DFT results

otherwise H-terminated Ge(110), reaction CH3* + H* → CH4(g) (recombinative desorption) at two bonded surface atoms (Ge-CH3 and Ge-H), 1.36 nm² surface cell | HSE06-D3(BJ)//r2SCAN+rVV10 (remark: r2SCAN+rVV10 missed its lab check on barriers; a higher saddle may lie on the way; the surface rearranged as it relaxed) | E_a 2.61 eV | reverse activation barrier measured from the adsorbed final state 1.80 eV
otherwise H-terminated Al0.25Ga0.75N(0001), reaction NH2* + H* → NH3(g) (recombinative desorption) at two neighbouring top atoms (Ga-NH2 and Ga-H), H adatoms at 0.75 per surface atom, 1.04 nm² cell | RPBE//r2SCAN+rVV10 (remark: r2SCAN+rVV10 missed its lab check on barriers; one random arrangement of the alloy; the surface rearranged as it relaxed) | E_a 1.37 eV | reverse activation barrier measured from the adsorbed final state 0.55 eV | overall reaction barrier, maximum energy rise from any state to a subsequent state, including product desorption 2.08 eV
glassy CaMgSi2O6, reaction Si-O + H2O → Si-OH + H-O of one molecule with one Si-O bond, via the lowest-energy TS located among the bonds studied | rev-vdW-DF2 on r2SCAN+rVV10 geometries (remark: barely checked against measurements; a learned potential made the glass; probably about 0.2 eV too low, to judge by coupled cluster on molecules; the search is unsure in glasses with a metal; includes the molecule's move from another atom, where it may react more easily) | energy barrier relative to the most stable pre-reaction complex at the bond 0.31 eV
Si(111), with one H on each top Si atom, etch step (*Si)3SiF + HF(g) → (*Si)2SiF2 + *SiH (HF breaking the Si-Si back bond), 1.15 nm² cell | r2SCAN+rVV10 (remark: this method missed its lab check on barriers) | activation barrier relative to the adsorbed state 1.75 eV | transition-state energy relative to the separated reactants 1.46 eV | reverse activation barrier, E_a,rev 2.11 eV